{"compound": "ZrTiV2N4", "space_group": "R-3m", "method": "DFT-LDA", "DOS near EF (about ±0.4 eV) [states/eV per atom]": 0.655}